LiSr₃NbO₆ (R-3c, No. 167); r2SCAN meta-GGA; niobium 4d occupation number per atom 2.6; occupied Nb 4d band center relative to the valence band maximum -3.15 eV; oxygen 2p occupation number per atom 5.2; occupied O 2p band center relative to the valence band maximum -1.50 eV
InSn₃ (P2₁/m, No. 11); r2SCAN meta-GGA; indium 5s occupation number per atom 1.4; EF-referenced center of mass of the occupied In 5s partial DOS -4.60 eV; indium 5p occupation number per atom 1.6; EF-referenced center of mass of the occupied In 5p partial DOS -3.74 eV; tin 5s occupation number per atom 1.6; EF-referenced center of mass of the occupied Sn 5s partial DOS -6.73 eV
ScRuGa2 (P21/m); r2SCAN meta-GGA; scandium 3d occupation number per atom 1.8; EF-referenced center of mass of the occupied Sc 3d partial DOS -2.11 eV; ruthenium 4d occupation number per atom 7.5; EF-referenced center of mass of the occupied Ru 4d partial DOS -2.26 eV; gallium 4s occupation number per atom 1.1; EF-referenced center of mass of the occupied Ga 4s partial DOS -6.97 eV
Sc5Al2Sb (I4/mcm); r2SCAN meta-GGA; scandium 3d occupation number per atom 1.9; EF-referenced center of mass of the occupied Sc 3d partial DOS -1.49 eV; aluminum 3p occupation number per atom 2.7; EF-referenced center of mass of the occupied Al 3p partial DOS -1.99 eV; antimony 5s occupation number per atom 1.6; EF-referenced center of mass of the occupied Sb 5s partial DOS -10.26 eV
BaCeAgSe₃ (Cmcm, No. 63); r2SCAN+rVV10; silver 4d occupation number per atom 9.8; occupied Ag 4d band center relative to the valence band maximum -4.80 eV; barium 5p occupation number per atom 6.0; occupied Ba 5p band center relative to the valence band maximum -13.76 eV; cerium 5d occupation number per atom 1.8; cerium 4f occupation number per atom 1.3
Sc6Co2In (Immm); r2SCAN meta-GGA; indium 5p occupation number per atom 3.0; EF-referenced center of mass of the occupied In 5p partial DOS -1.87 eV
Y₈Sn₃BiTe₄ (R-3m, No. 166); r2SCAN+rVV10; yttrium 4d occupation number per atom 2.0; EF-referenced center of mass of the occupied Y 4d partial DOS -2.72 eV; tin 5s occupation number per atom 1.4; EF-referenced center of mass of the occupied Sn 5s partial DOS -7.35 eV; tin 5p occupation number per atom 3.3; EF-referenced center of mass of the occupied Sn 5p partial DOS -1.70 eV
SrAuScSe₃ (C2/m, No. 12); r2SCAN meta-GGA; gold 5d occupation number per atom 9.7; occupied Au 5d band center relative to the valence band maximum -4.20 eV; scandium 3d occupation number per atom 1.6; selenium 4p occupation number per atom 5.0; occupied Se 4p band center relative to the valence band maximum -3.30 eV